Simulation summary

Within PBE, MgCuW2O8 in P2 is found to have a density of states within about 0.4 eV of the Fermi energy of 0.212 states/eV per atom, a DOS spin polarization near EF of -82.61 % and a largest local magnetic moment (spin contribution) of 0.623 μB.
KNaPt4Se3S3 in Cm (+1.6% biaxial strain parallel to (001), zero out-of-plane strain) was studied in PBE, where its mean nearest-neighbour (NN) spacing equals 2.526 Å, its minimum first-shell distance around Na equals 3.046 Å and its longest Na–neighbour distance in the first coordination sphere equals 3.125 Å.
Experimentally, BaTiO3 (Pm-3m) has a Young's modulus of 120 GPa (cubic, ceramic, above Tc), a C11 of 214 GPa (cubic), a C12 of 140 GPa (cubic) and a C44 of 119 GPa (cubic). Experimentally, BaTiO3 (P4mm) has a shear modulus of 37 GPa (298 K). cubic BaTiO3 in Pm-3m was studied in PBE, where its Voigt–Reuss–Hill shear modulus equals 107.2 GPa, its Hill Young's modulus EH equals 263.8 GPa, its C11 equals 282.1 GPa, its C12 equals 103.3 GPa and its C44 equals 121.1 GPa.
Within PBE, Hg-1223 (HgBa2Ca2Cu3O8) (biaxially strained by +0.75% in the (100) plane) is found to have a density of states within about 0.4 eV of the Fermi energy of 0.144 states/eV per atom.
Na2TaNbO6 in R3 was studied in PBE, where its average electron effective mass equals 0.72 m_e.
Within HSE06, Ge3Si in P-3m1 (+1.6% uniaxial deformation along [0001]) is found to have a theoretical Eg (direct) of 0.901 eV.
Within MACE-MPA-0 (machine-learned potential), MgTiS3 in P1 (remark: without LO-TO splitting) is found to have a top zone-centre optical mode of 419 1/cm.
Measurements on Ga2O3 (phase not stated) find a band gap of 4.8 eV (native surface oxide on Ga). Ga2O3 in R3m (on the lattice of Al2O3) was studied in LAK, where its theoretical bandgap energy equals 4.17 eV.
Ti2NbMoS8 in C2/m was studied in GFN1-xTB (tight binding) (remark: without LO-TO splitting), where its top zone-centre optical mode equals 338 1/cm.
Within SevenNet-0 (machine-learned potential), ZnSiSb2 in P3m1 is found to have a formation energy per atom of 0.06 eV atom⁻¹.
Within PBE, a sheet of GeBi2Te4 is found to have a theoretical bandgap energy of 0.32 eV.
Al4SbAs3 in P-43m was studied in LDA+SOC, where its formation energy per atom equals -0.37 eV atom⁻¹.